DFT results

[DFT-PBE] hexagonal SrAu2 (space group #191), (11-20) slab, 9.6 Å slab: average distance from each atom to its closest neighbor = 2.935 Å, film thickness (nucleus to nucleus) = 7.198 Å, shortest nearest-neighbor distance = 2.716 Å
[DFT-r2SCAN] InVO3 (space group Pnma): net magnetization = 0.40 μB/atom